{"compound": "amorphous HfO2 with 6.7 OH per nm²", "system": "O atom (bonded to H and C; donating an H bond to O) of intact adsorbed tBuCOOH, coverage 0.84 per nm²", "method": "r2SCAN ΔSCF on r2SCAN+rVV10 geometries", "remark": "not checked against measurements; one small patch, and a learned potential made the glass; at best metastable, as a reacted form is lower", "core-level O 1s binding-energy shift (relative to O bonded to H and C in gaseous tBuCOOH) [eV]": -1.72, "initial-state part of the O 1s shift (relative to O bonded to H and C in gaseous tBuCOOH) [eV]": 0.00, "final-state (screening) part of the O 1s shift (relative to O bonded to H and C in gaseous tBuCOOH) [eV]": -1.72}
{"compound": "amorphous 5:1:6 indium-gallium-zinc oxide", "system": "Zn atom (neighbours O at 1.94, 1.97, 2.07 and 2.42 Å; H at 1.64 Å; nearest metal Zn at 2.93 Å; 1.64 Å from the defect) at an O vacancy holding one H (charge +1; as H on metal; the missing O was bonded to 1 In and 3 Zn; nearest metals Zn at 1.8 Å, In at 2.1 Å, Zn at 2.4 Å, Zn at 2.4 Å and In at 3.6 Å)", "method": "DFT (r2SCAN)", "remark": "such values missed their lab check; a learned potential made the glass", "quadrupole coupling C_Q of ⁶⁷Zn [MHz]": -17.7, "field-gradient asymmetry η": 0.16}